DFT results

Pb$_{5}$C$_{4}$Ge [R3m] | PBE+D3(BJ) | calculated bandgap 0.00 eV